AM05 gives the Mo-Cr-Al compound MoCr$_2$Al [Fm$\bar{3}$m] a heat of formation of 0.00 eV atom⁻¹.

DFT-r2SCAN predicts that tungsten silicide (W$_3$Si$_4$) [I4/mmm] (+2.25% shear strain between [110] and [001]) has a density of states within about 0.2 eV of the Fermi energy of 0.170 states/eV per atom, an energy relative to the unstrained structure of 4.952 meV/atom and a τ$_{shear}$ of 5.138 GPa.